Simulation summary

Within DFT-r2SCAN, orthorhombic Fe3B (Pnma, No. 62) (+1.5% uniaxial strain along [001]) is found to have a magnetic moment of 1.71 μB/atom. cubic TiVO3 (Pm-3m, No. 221) was studied in v2-sregTM (remark: not the ground state), where its magnetic moment equals 0.49 μB/atom.